Simulation summary

Crystal & Space group & Method & Remark & Calculated energy gap [eV] & expt. \\
\hline
Al$_{2}$Be$_{2}$MgN$_{4}$ & P-3m1 & GW (G0W0@r²SCAN) & - & 4.81 & - \\
Bi2Ti2O7 & I-42d & DD-r²SCANH with spin-orbit coupling & - & 3.70 & Bi2Ti2O7 (Fd-3m): band gap 2.9 eV (powder) \\
Ge$_{2}$In$_{10}$SnTe$_{19}$Tl$_{2}$ & C2 & HSE06 & - & 1.53 & - \\
CoO$_{4}$V & Cmcm & HSE06 & - & 3.10 & - \\
Mo$_{2}$S$_{4}$Se$_{2}$Si & P-3m1 & r²SCAN+rVV10 & - & 0.85 & - \\
Al$_{2}$Cd$_{3}$MgNa$_{2}$Te$_{8}$ & P-4 & HSE06 & - & 2.22 & - \\
cubic perovskite SrNbO3 & Pm-3m & r²SCAN & - & 0.00 & - \\
As$_{4}$Cd$_{2}$GeSi & I-4 & DD-r²SCANH with spin-orbit coupling & - & 0.96 & - \\
InTaO4 & I41md & DD-r²SCANH with spin-orbit coupling & - & 5.20 & - \\
BiNb$_{3}$NiO$_{13}$Pb$_{3}$ & P3$_{1}$ & HSE06 & - & 2.24 & - \\
Be$_{2}$GeN$_{4}$Si & I-4 & an optimally tuned hybrid with spin-orbit coupling & - & 5.37 & - \\
GeSe & R-3m & r²SCAN+D4 & - & 0.12 & GeSe (orthorhombic): band gap 1.2 eV (approximate value) \\
Cu2GeO3 & Ama2 & HSE06 & - & 2.43 & - \\
AlAs$_{4}$CuSi$_{2}$ & I-42m & r²SCAN & - & 0.29 & - \\
hexagonal Gd$_{2}$O$_{3}$ & - & r²SCAN & - & 4.34 & Gd2O3 (Ia-3): band gap 5.3 eV (approximate) \\
InS$_{2}$Sc & R-3m & HSE06 & - & 0.82 & - \\
NiInCr4S8 & F-43m & HSE06 & - & 1.54 & - \\
bixbyite Al$_{2}$O$_{3}$ & Ia-3 & HSE06 & - & 7.37 & Al2O3 (phase not stated): band gap 9.0 eV \\
SiTe2O8 & P21 & HSE06 & - & 3.24 & - \\
AuS$_{2}$Sc & R-3m & HSE06 & - & 2.21 & - \\
As$_{3}$CuK$_{3}$LiSi & P2$_{1}$/m & HSE06 & - & 1.03 & - \\
HfN$_{3}$Ta & R-3 & HSE06+D3 & - & 2.82 & - \\
V3MoO6 & R3 & r²SCAN+U & - & 0.82 & - \\
AsBO$_{3}$ & Cc & HSE06 & - & 5.96 & - \\
Ga$_{3}$Lu$_{2}$O$_{9}$Sc & P6$_{3}$cm & HSE06 & - & 4.70 & - \\
O$_{4}$PbTl$_{2}$V & P2$_{1}$/m & r²SCAN+U & - & 1.08 & - \\
CaPb$_{4}$Se$_{5}$ & P4/nmm & HSE06 & - & 0.99 & - \\
AlBaBiO$_{6}$Sr & F-43m & HSE06 & - & 1.51 & - \\
tetragonal praseodymium palladium telluride PrPd4Te2 & P4_2/mnm, #136 & r²SCAN & 4f levels left out & 0.00 & - \\
GeHISi & P3m1 & HSE06 & - & 1.40 & - \\
GaSeSi & R-3m & DD-r²SCANH with spin-orbit coupling & - & 1.78 & - \\
B$_{4}$GeNTi$_{4}$ & P6$_{3}$/mmc & r²SCAN & - & 0.00 & - \\